amorphous In-Zn oxide (In:Zn = 1:1), Zn atom (bonded to 4 O; 2.71 Å from the defect) at an O vacancy holding one H (charge +1; as H on metal; the missing O was bonded to 1 In and 3 Zn; nearest metals Zn at 1.9 Å, Zn at 2.0 Å, Zn at 2.1 Å, Zn at 2.7 Å and In at 3.0 Å) / DFT (r2SCAN) (remark: not checked against measurements; a learned potential made the glass; includes a lasting rearrangement of the glass; without the cell's charged background, about 0.2 eV higher per unit of positive charge; with the core hole its sign may differ) / initial-state Zn 1s core-level binding energy shift relative to the Zn average in the defect-free film: -0.25 eV / initial-state Zn 1s core-level shift (CLS) from the same atom's binding energy in the pristine structure: -0.37 eV
bare Cu(111), (cyclopentadienyl)tris(dimethylamido)hafnium adsorbed on a full inhibitor layer of CF3COOH (bound by CF3COOH → C2O2F3* + ½ H2; 6.1 per nm²), less one molecule per cell,, 1.48 nm² cell / transition-state theory on rev-vdW-DF2//r2SCAN+rVV10 (remark: not checked against measurements; the adsorbed precursor is ionized, so this holds only at about one per cell; with estimated vibrations) / Arrhenius parameter Ea of molecular desorption at 250 °C: 0.83 eV / log10 of the rate constant for non-dissociative desorption in s⁻¹ at 150 °C: 9.1 / log10 of the rate constant for non-dissociative desorption in s⁻¹ at 250 °C: 11.1 / log10 of the rate constant for non-dissociative desorption in s⁻¹ at 350 °C: 12.3
bare ruthenium(0001), reaction Ru(cymene)(chd) → Ru(cymene)* + chd* (Ru(cymene)(chd) = (1,3-cyclohexadiene)(p-cymene)ruthenium), surface cell area 1.01 nm² / rev-vdW-DF2//r2SCAN+rVV10 (remark: not checked against measurements) / reaction energy with the products still adsorbed and the surface annealed, referenced to the separated reactants: -3.69 eV
the gas-phase dissociative ionization e⁻ + hfac → CF3CCHC(O)CF3 + O⁺ + 2 e⁻, parent molecule: the neutral radical of the hexafluoroacetylacetonato ligand / ωB97M-V//ωB97X-D3(BJ) (remark: not checked against measurements) / Eth (thermochemical, 0 K): 19.22 eV
In-Zn-O in the amorphous phase (In:Zn at. ratio 1:2), H atom (of a hydroxyl; nearest O at 0.970 and 2.38 Å; its O has Zn at 2.04 Å (which has 4 O), Zn at 2.06 Å (3 O), Zn at 2.10 Å (5 O)) at interstitial H (charge -1; as a hydroxyl; nearest metals Zn at 2.5 Å, Zn at 2.5 Å, Zn at 2.6 Å, Zn at 2.6 Å and In at 2.7 Å) / LAK on r2SCAN geometries (remark: such values missed their lab check, which had only other elements; a learned potential made the glass; it may ionize in a larger cell; metals trap two of the electrons, and in HSE06 such forms are almost never as stable as charge +1) / nuclear quadrupole coupling constant C_Q of ²H: 0.288 MHz / electric field gradient asymmetry parameter: 0.01
a free-standing (010) film of 6 cation layers cut from antipolar orthorhombic (Pbca) HfO2, indexed on a 10.0 × 5.2 × 5.0 Å cell, with 2 H2O taken up on each face per 50 Å² cell / one-shot HSE06 on r2SCAN+rVV10 orbitals and geometries (remark: not checked against measurements; sensitive to the arrangement of H; the k-mesh can miss a band edge) / average ionization potential of the two surfaces: 7.83 eV / mean electron affinity of the two faces: 1.79 eV / computed Eg (counting any surface states): 6.04 eV
α-cristobalite SiO2(101) with 4.9 single silanols per nm², C atom (in C2H7HfO3Zn; bonded to 2 H, C and Zn) of the adsorbed product of the step Hf-O-H* + ZnEt2 → Hf-O-ZnEt* + C2H6 (earlier: HfCl4 binds at O-H and loses Cl as HCl, then H2O replaces the grafted group's Cl with OH, releasing HCl (three times)), coverage 0.61 per nm² / r2SCAN on r2SCAN+rVV10 geometries (remark: the product may have lower forms) / ground-state Bader charge of C: -0.29 e / final-state partial charge on C from Bader analysis, including the charge of the core hole: -1.15 e / Bader electrons gained by the adsorbate upon core-hole creation (overestimates the charge transfer): 0.08
polar orthorhombic (Pca21) ZrO2 with Ce on 12.5% of the cation sites, fully relaxed, one Zr28Ce4O64 special quasirandom structure (SQS), single-domain, x_1 along the long axis and x_3 along P, with P referenced to fluorite / r2SCAN+rVV10 (remark: not checked against measurements) / piezoelectric stress constant e33: -1.84 C/m² / piezoelectric stress constant e31: -1.48 C/m² / piezoelectric stress constant e32: -1.81 C/m² / piezoelectric stress constant e15: -0.17 C/m² / piezoelectric stress constant e24: 0.73 C/m²
NiSi (#62), Ga substituting for Ni (Ga_Ni) / RPBE (remark: not checked against measurements) / ΔEf relative to the most stable Ga site (Ni-rich limit set by E_f = 0 for a native defect): 3.47 eV / ΔEf relative to the most stable Ga site (Si-rich limit set by E_f = 0 for a native defect): 0.00 eV / relative formation energy of Ga (most stable site = 0) at chemical potentials midway between the two limits: 1.60 eV
polar orthorhombic (Pca21) Hf0.5Zr0.5O2 with Ti on 6.25% of the cation sites, biaxially strained (-2%) (001) film, one Hf15Zr15Ti2O64 special quasi-random supercell, monodomain state, direction 1 the long axis and direction 3 the polar axis, with P measured from fluorite / r2SCAN+rVV10 / clamped-ion contribution to the piezoelectric constant e33: 0.69 C/m² / internal-strain term of e33: -1.56 C/m² / clamped-ion elastic stiffness C33: 453 GPa
reaction Rh(acac)(cod)* → Rh(CH3C(O)CHC(CH2)O)(cod)* + H* on Rh(111) precovered with 2.5 CH3 per nm², 1.57 nm² cell, acac: acetylacetonate, cod: 1,5-cyclooctadiene / r2SCAN+rVV10//rev-vdW-DF2 (remark: the same calculation in rev-vdW-DF2 missed its lab check on clean surfaces' barriers; the search may have missed a lower arrangement of the layer; any barrier to entering the layer is left out; the slab's lower magnetic state isn't used) / ETS relative to the gas-phase reactant: -2.52 eV
(110) surface of molybdenum with a 2×1 superstructure of oxygen in threefold hollows at half-monolayer coverage, surface Mo atom (bonded to 2 O and 10 Mo, and to Cl of the adsorbate; 1.1 Å below the adsorbate-free surface's top heavy atom; one of 2 alike) beside reacted MoCl5 (split into Cl4Mo (on Mo and O) and Cl (on Mo)), surface coverage 0.89 nm⁻² / RPBE ΔSCF on r2SCAN+rVV10 geometries (remark: its lab check passed, but had no case like this; other products may be lower) / BE(Mo 3d5/2) relative to the Fermi edge with single-line experimental calibration: 228.20 eV / binding energy offset of the molybdenum 3d5/2 photoemission peak from the substrate's own peak: 0.30 eV
CH2N* dissociation to HCN* + H* over Si-terminated HfSi(210) (lattice constants b < c < a) / rev-vdW-DF2 (remark: this method missed its lab check) / energy barrier for the surface reaction from the adsorbed initial state: 1.17 eV
gaseous ZnCl(OCH2CF3) / PBE0-D3(BJ) / molecular dipole moment: 1.88 D / E(HOMO): -8.44 eV / computed HOMO-LUMO energy gap: 7.06 eV / vibrational zero-point energy: 127.5 kJ mol⁻¹ / S°_298: 402 J/(mol K) / harmonic ν̃ of the most intense IR band: 1216 cm-1
an isolated pair of neutral Ga and Sr atoms, lowest electronic state found, relative to the separate atoms / scalar-relativistic LDA (remark: not checked against measurements) / E_int at R = 0.25 Å: 11881.3 eV / E_int at R = 0.3 Å: 7624.9 eV / E_int at R = 0.35 Å: 5110.5 eV / E_int at R = 0.4 Å: 3568.3 eV / E_int at R = 0.45 Å: 2541.3 eV / E_int at R = 0.5 Å: 1860.7 eV
gas-phase reaction ZrF3 → ZrF2 + F / rev-vdW-DF2//PBE0-D3(BJ) (remark: not checked against measurements; a ground state's spin is unsure) / ΔH_rxn at 298 K: 698.6 kJ mol⁻¹
WP2 (#36), r2SCAN-relaxed structure, a < c < b / r2SCAN with spin–orbit coupling / ballistic conductance per unit area across the (111) plane: 0.189 ×10¹⁵ S/m²
O-substituted wurtzite Al0.75Sc0.25N (anion-site fraction 12.5%) with compensating cation vacancies (cation-site fraction 4.17%), σ = 0, single SQS configuration, Al34Sc12N42O6 / DFT-LDA (remark: the same calculation in HSE06 missed its lab check) / computed Eg (counting any defect levels): 2.82 eV
Si2Cl6/fluorinated w-ZnO(10-10) (11.9 F nm⁻²), molecular adsorption, coverage 0.75 nm⁻² / r2SCAN+rVV10 (remark: the surface is metastable, as it has a lower form; at best metastable, as a reacted form is lower in r2SCAN+rVV10) / surface deformation energy: 0.03 eV / molecular deformation energy on adsorption: 0.11 eV / interaction energy (E_int) of the distorted fragments, adsorbate and surface: -0.87 eV / dispersion component of the adsorption energy from the nonlocal correlation functional: -0.50 eV
AlN, H–O complex (H_i–O_N), charge +1, spin 1/2, about Cs symmetry, nucleus: N with 4 Al at 1.89 to 1.91 Å and 1 H at 2.08 Å, 2.08 Å from the atom with the most spin, mean of 2 alike / PBEsol on HSE06 geometries (remark: this charge is never the stable one) / isotropic hyperfine parameter A_iso of ¹⁴N: 13.2 MHz / dipolar hyperfine coupling T of ¹⁴N (A∥ = A_iso + 2T): 4.46 MHz / ¹⁴N nuclear quadrupole coupling constant: 0.44 MHz / spin density integrated over the atom's Voronoi cell: 0.085 electrons
gaseous cyclo[CH2CH2CH2CHCH], N2 bath gas at 100 Pa, reactant at 10 Pa / unimolecular rate theory on ωB97M-V//PBE0-D3(BJ) (remark: this method missed its lab check on main-group rates; faster routes may be missing) / log10 of the summed rate of all one-step unimolecular decomposition pathways in s⁻¹ at 100 °C: -21.9 / log10 of the summed rate of all one-step unimolecular decomposition pathways in s⁻¹ at 200 °C: -14.6 / log10 of the summed rate of all one-step unimolecular decomposition pathways in s⁻¹ at 300 °C: -9.8 / log10 of the summed rate of all one-step unimolecular decomposition pathways in s⁻¹ at 400 °C: -6.4 / T at which k_uni,tot = 0.01 s⁻¹ (one-step decomposition): 600 °C
Si(100)-2×1 surface saturated with H–Si–Si–OH dimers, all oriented the same way within a row, O atom (in C5H2F6O2; bonded to H and C; accepting an H bond from O, donating an H bond to O) of reacted hexafluoroacetylacetone (enol) (inserted into a surface Si-Si bond), surface coverage 0.85 nm⁻² / r2SCAN+rVV10 (remark: other products may be lower) / bonded O–H distance: 0.98 angstrom / bonded O–C distance: 1.35 angstrom / H-bond distance as acceptor, measured to the H on the donor O: 1.90 angstrom / donated H-bond length (H···O): 1.80 angstrom / height along the surface normal, measured from the adsorbate-free slab's topmost heavy atom: 1.7 angstrom
bond scission of adsorbed Zn(C2H5)F that gives Zn(C2H5)* and F* on tungsten (110) / r2SCAN+rVV10//rev-vdW-DF2 (remark: the same calculation in rev-vdW-DF2 missed its lab check; no saddle, as the path falls straight to the products; the top lies below the separated reactants or products) / top of the proposed energy profile, with the gas-phase reactant as the zero of energy: -2.44 eV
otherwise clean (10-10)-oriented In0.25Ga0.75N surface, reaction CH3* + H* → CH4(g) (recombinative desorption) at two bonded surface atoms (Ga-CH3 and N-H), 1.39 nm² supercell / r2SCAN+rVV10 (remark: one random arrangement of the alloy) / transition-state interatomic distance of the C–H bond made in the reaction: 1.37 angstrom / R(Ga-C) in the transition-state geometry, bond broken: 2.21 angstrom / R(N-H) in the transition-state geometry, bond broken: 1.44 angstrom / lower bound on ν_imag at the transition state: 1503 cm-1
perovskite cell of 4 SrTiO3 units with co-substitution of 1 Ti by Sc and 1 O by F, lowest-energy configuration found, zero stress, space group P1, pseudocubic axes with a ≤ b ≤ c / r2SCAN+rVV10 (remark: this method missed its lab check; functionals disagree on how polar it is; the cell is polar, so this may be a frozen ferroelectric's response; omits the quantum motion that keeps real SrTiO3 non-polar) / soft-mode frequency (E ∥ a): 98 cm-1 / soft-mode frequency along the b axis: 98 cm-1 / soft-mode frequency (E ∥ c): 128 cm-1 / Δε_soft/ε_ion along a: 0.11 / soft-mode fraction of the ionic dielectric constant along b: 0.41 / soft-mode fraction of the ionic dielectric tensor component ε_ion,cc: 0.46
amorphous In2O3, O atom (bonded to 4 In; 3.33 Å from the defect) at an O vacancy holding one H (charge +1; as H on metal; the missing O was bonded to 3 In; nearest metals In at 1.9 Å, In at 2.3 Å, In at 2.4 Å, In at 3.4 Å and In at 4.0 Å) / DFT (r2SCAN) (remark: not checked against measurements; a learned potential made the glass; without the cell's charged background, about 0.2 eV higher per unit of positive charge; with the core hole its sign may differ) / initial-state O 1s core-level binding energy shift relative to the O average in the defect-free film: 0.05 eV / initial-state O 1s core-level shift (CLS) from the same atom's binding energy in the pristine structure: 0.00 eV
bare TiN(100) slab, reaction Ru(EtCp)(dmpd) → Ru(EtCp)* + dmpd* (Ru(EtCp)(dmpd) = (2,4-dimethylpentadienyl)(ethylcyclopentadienyl)ruthenium) at a full inhibitor layer of 3-hexyne (bound by hexyne → C6H9* + ½ H2; 2.8 per nm²), A = 1.78 nm², P = 10 Pa / transition-state theory on rev-vdW-DF2//r2SCAN+rVV10 (remark: not checked against measurements; from a constrained structure, not a true saddle; the final products' energy is unknown; with estimated vibrations) / common logarithm of the net per-site reaction rate in s⁻¹ at 150 °C, competition from other reactions ignored: -58.4 / common logarithm of the net per-site reaction rate in s⁻¹ at 250 °C, competition from other reactions ignored: -47.5 / common logarithm of the net per-site reaction rate in s⁻¹ at 350 °C, competition from other reactions ignored: -40.1
gas-phase DEA channel Zn(OH)2 + e⁻ → Zn(OH)⁻ + OH / r2SCAN-D4//ωB97X-D3(BJ) (remark: not checked against measurements) / Eth (thermochemical, 0 K): 2.62 eV
the Si vacancy on Si-terminated C40 VSi2(10-12), ideal cut, lowest-energy termination / DFT (PBEsol) (remark: the same calculation in r2SCAN missed its lab check on pure metals' adatoms; uses lower magnetic states in which it wasn't relaxed; this ideal face wouldn't be stable in equilibrium) / energy barrier to migration parallel to [010]: 0.63 eV / activation energy for diffusion along [010] (formation + migration), stoichiometric crystal at 300 °C: 1.45 eV / migration barrier perpendicular to [010]: 1.49 eV / total activation energy of diffusion (E_form + E_mig), direction perpendicular to [010], stoichiometric crystal at 300 °C: 2.30 eV
zinc-blende SiC, Cu interstitial (Cu_i), q = +1, without phonon-carrier scattering / r2SCAN + T-matrix and Boltzmann transport (remark: this method missed its lab check on dopants that give free carriers; the defect's scattering is probably a little low; may not be converged in the phonon mesh) / threshold defect concentration (10% decrease in lattice thermal conductivity κ_lat, 300 K): 2.6e+18 per cm³ / threshold defect concentration (50% decrease in lattice thermal conductivity κ_lat, 300 K): 7.2e+19 per cm³
Nb2B3 (Cmcm), (001) top surface, current along [100], single crystal with fully diffuse surfaces / r2SCAN + a Boltzmann size-effect model (remark: not checked against measurements; its bulk resistivity comes from a calculation that missed its lab check) / resistivity of a 5 nm wide square wire at 295 K: 37.4 micro-ohm cm / resistivity of a 10 nm wide square wire at 295 K: 24.2 micro-ohm cm / resistivity of a 20 nm wide square wire at 295 K: 17.6 micro-ohm cm
the gas-phase ion-pair formation e⁻ + SrH → Sr⁺ + H⁻ + e⁻ / ωB97M-V//ωB97X-D3(BJ) (remark: not checked against measurements) / Eth (thermochemical, 0 K): 6.64 eV